{"formula": "Hf₃ZnCo₂Ga₃", "sg": "P6̄, #174", "xc": "PET-OMat-S (machine-learned potential)", "remark": "doubtful: the cell and its end members may not have kept one structure", "mixing energy relative to HfCoGa and HfZnGa in the P6̄2m structure [meV/atom]": -36.84}
{"formula": "Hf₃Zn₂CoGa₃", "sg": "P6̄, #174", "xc": "DFT-PBEsol", "remark": "doubtful: the cell and its end members may not have kept one structure", "mixing energy relative to HfCoGa and HfZnGa in the P6̄2m structure [meV/atom]": 2.865}